Simulation summary

3C-SiC in F-43m, #216, phosphorus-vacancy pair (P_{Si}–V_{Si}), 3C stacking, Q = -1 e, electron spin 1, symmetry ≈ Cs by HSE06 -> combined contribution of all carbon atoms to the net spin magnetisation 1.92 electrons, combined contribution of all phosphorus atoms to the net spin magnetisation 0.00 electrons, combined contribution of all silicon atoms to the net spin magnetisation 0.08 electrons